{"formula": "dissociative ionization of gaseous MoOClBr into MoClBr + O⁺ + 2 e⁻ by electron impact", "xc": "ωB97M-V//ωB97X-D3(BJ)", "remark": "not checked against measurements", "thermochemical reaction threshold ΔE(0 K) [eV]": 20.29}
{"formula": "Ag_Si defect 0.6 Å beneath the Co/Si-terminated (100) surface of CoSi", "case": "Ag relaxes off the site", "xc": "r²SCAN+rVV10 on rescaled rev-vdW-DF2 geometries", "remark": "the same calculation in rev-vdW-DF2 missed its lab check on pure metals; the slab may have a lower magnetic state; the clean slab may be magnetic", "ΔE_sub (Ag from Ag(s), Si to Si(s)) [eV]": 2.29}
{"formula": "reaction cyclo[CH(Si)CHCHCHCH]* → (Cp)* + Si* on Si-terminated tetragonal MoSi2(112)", "xc": "harmonic transition-state theory on r²SCAN+rVV10//rev-vdW-DF2", "remark": "the same calculation in rev-vdW-DF2 missed its lab check on barriers; the surface itself rearranges", "log10 k_b (s⁻¹ per site, unit coverages) at 300 °C": 9.4}
{"formula": "CH2* on CH3-precovered Mo(110), 5.3 CH3 nm⁻²", "case": "1.12 nm² cell", "xc": "RPBE//rev-vdW-DF2", "remark": "the same calculation in rev-vdW-DF2 missed its lab check on clean surfaces; the layer rearranges into a higher form than its reference, and a lower one may exist", "formation energy (reference species: CH4(g), H2(g)) [eV]": 1.13, "ΔE_ads relative to the clean surface (positive = weaker adsorption) [eV]": 0.42}
{"formula": "wz-GaN:Be,Hf with 25% Be and 25% Hf as percentages of all cation sites", "case": "stress-free, one quasi-random Ga24Be12Hf12N48 cell", "xc": "r²SCAN+rVV10", "remark": "the same calculation in HSE06 missed its lab check", "computed E_g (counting any defect levels) [eV]": 2.54}
{"formula": "Ge(100)-2×1 saturated with one OH and one H per dimer (OH groups aligned on one side of the row)", "case": "band of the Mo-Cl stretch of Cl bonded to Mo (mixed with the skeletal bend at Mo bonded to Cl and three O; one mode per cell) at the reacting site after the step O-H* + MoO2Cl2 → O-MoO2Cl* + HCl, 1.3 nm² cell", "xc": "rev-vdW-DF2", "remark": "the product may have lower forms", "harmonic normal-mode frequency [cm-1]": 404}
{"formula": "the gas-phase protolysis SiH3N(CH3)2 + HI → SiH2IN(CH3)2 + H2", "xc": "transition-state theory with Eckart tunneling on ωB97M-V//ωB97X-D3(BJ)", "remark": "this method missed its lab check on rates", "log10 of the per-collision reaction probability at 100 °C in the high-pressure limit": -19.5, "log10 of the per-collision reaction probability at 200 °C in the high-pressure limit": -16.2, "log10 of the per-collision reaction probability at 300 °C in the high-pressure limit": -14.1, "log10 of the per-collision reaction probability at 400 °C in the high-pressure limit": -12.6}
{"formula": "CuAu-I ordered InGaAs2", "case": "pair made of a vacant In site and the H interstitial, In and Ga in alternate (001) planes (the real alloy is mostly random), charge -2, atom: As with 2 Ga at 2.44 to 2.45 Å and 1 In at 2.61 Å, 2.3 Å from the defect", "xc": "HSE06 ΔSCF on r²SCAN geometries", "remark": "such values missed their lab check; one k-point can split like atoms by about 0.3 eV", "As 3d core-level shift relative to the perfect crystal [eV]": -0.95}
{"formula": "C", "sg": "Fd-3m", "case": "pair made of a native C interstitial and a native C interstitial, charge +1, C2h symmetry, local vibrational mode: the 4th highest of 5 found about its light atoms", "xc": "r²SCAN", "remark": "the defect has a further local mode, which wasn't calculated", "mode frequency (harmonic) [cm-1]": 1591, "harmonic LVM frequency ω of the doubly ¹³C-labeled defect (both ¹²C replaced) [cm-1]": 1580}
{"formula": "amorphous multicomponent oxide with In, Ga and Zn cations in a mole ratio of 4:1:1", "case": "O atom (bonded to 3 In and 1 Ga at 1.96 to 2.27 Å), defect-free, quenched sample 3", "xc": "HSE06 on r²SCAN geometries", "remark": "such values missed their lab check; a learned potential made the glass", "¹⁷O QCC (C_Q) [MHz]": 2.26}
{"formula": "gas-phase protolysis WH2Cp2 + HCl → WH2CpCl + CpH", "xc": "ωB97X-D3(BJ)", "W–C interatomic distance for the bond that reacts in the first reactant [Å]": 2.22, "BO_Mayer(W–C) of the reacting bond in reactant 1": 2.46, "W partial charge in the first reactant (Hirshfeld scheme) [e]": 0.17, "internuclear distance of the reacting H–Cl bond in the second reactant [Å]": 1.28, "H-Cl Mayer BO (reacting bond, reactant 2)": 0.99}
{"formula": "amorphous Si3N4, surface groups: 4.3 NH2/nm² + 4.3 NH/nm²", "case": "reaction [C5H7O2]* + RuCpEt(CO)2 → [C5H7O2]Ru(C5H5)Et(CO)* + CO (RuCpEt(CO)2 = dicarbonyl(cyclopentadienyl)(ethyl)ruthenium) at a full inhibitor layer of acetylacetone (enol) (bound by Hacac + NH2* → C5H7O2* + NH3; 3.4 per nm²), less one molecule per cell,, 1.16 nm² cell", "xc": "r²SCAN+rVV10", "remark": "not checked against measurements; its edge-sharing tetrahedra may be unusually reactive; one patch of a glass that a learned potential made; the slab has a lower form", "reaction energy to the adsorbed products, relative to the separated reactants [eV]": 0.90}
{"formula": "TiN(111), with a full layer of O in the places of the next N, and H on one O in three", "case": "C atom (in C3H9Si; bonded to 3 H and Si; one of 3 alike) of the adsorbed product of the step O-H* + SiMe3(NMe2) → O-SiMe3* + HNMe2, coverage 1.08 per nm²", "xc": "RPBE ΔSCF on r²SCAN+rVV10 geometries", "remark": "not checked against measurements; an idealized termination; the product may have lower forms; the hole is probably overscreened in this small cell", "C 1s binding energy plus the adsorbate-free surface's work function, minus the 1s binding energy of C bonded to 3 H and one Si in gas-phase Me3SiNMe2 [eV]": -1.81}
{"formula": "atomic Ti adsorbed on Si-terminated C54-TiSi2(111)", "xc": "optB88-vdW//rev-vdW-DF2", "remark": "the same calculation in rev-vdW-DF2 missed its lab check", "formation energy, Ti(s) reference [eV]": -0.22}
{"formula": "clean Ru(0001)", "case": "reaction [C2F3O2]* + Ru(EtCp)2 → EtCp* + [C2F3O2]Ru(EtCp)* (Ru(EtCp)2 = bis(ethylcyclopentadienyl)ruthenium) at a full inhibitor layer of CF3COOH (bound by CF3COOH → C2O2F3* + ½ H2; 6.3 per nm²), less one molecule per cell,, 1.57 nm² cell, gas at 10 Pa", "xc": "transition-state theory on r²SCAN+rVV10", "remark": "not checked against measurements; from a constrained structure, not a true saddle; the final products' energy is unknown; with estimated vibrations", "log10 of the net rate per site in s⁻¹ at 150 °C, for this reaction in the absence of competing ones": -49.5, "log10 of the net rate per site in s⁻¹ at 250 °C, for this reaction in the absence of competing ones": -40.4, "log10 of the net rate per site in s⁻¹ at 350 °C, for this reaction in the absence of competing ones": -34.1}
{"formula": "HfZrO4", "sg": "P-1", "case": "substitutional Gd impurity at the Zr site, an ordered alloy, in the growth that favours it most, with chemical potentials relative to the elements of -7.92 eV for Gd and -9.04 eV for Zr", "xc": "r²SCAN with HSE06 band edges", "remark": "the guest's 4f shell is frozen; not checked against measurements", "E_form at the VBM (q = +1) [eV]": 1.41, "E_form at the VBM (q = -1) [eV]": 2.84, "defect formation energy at mid-gap [eV]": 0.15}